one-shot HSE06 on r2SCAN+rVV10 orbitals and geometries run on freestanding ZrO2 membrane with (101) faces and 8 cation layers, derived from the polar oIII polymorph (Pca2_1), polar c axis, coverage of 1 NH3 per 37 Å² on each face (remark: not checked against measurements; includes the effect of the field from its faces' net charge; the bare film is only metastable; it may have no barrier to the lower form; only metastable) finished: [E(slab + n NH3) − E(bare slab) − n E(NH3)]/n = -1.412 eV
r2SCAN+rVV10 run on freestanding Hf0.5Zr0.5O2 membrane with (100) faces and 6 cation layers, derived from the polar oIII polymorph (Pca2_1), spontaneous polarization along c, Hf and Zr on alternating atomic planes, 2:1 F-for-O exchange, 1 O replaced per 26 Å² of each surface (remark: not checked against measurements; the bare film is only metastable) finished: oxygen-to-fluorine substitution energy of the bare film per O replaced by 2 F (reactant HF, byproduct H2O, negative if favorable) = -2.772 eV, shift in bulk-based ionization potential from the bare-slab value (averaged over both surfaces) = 0.34 eV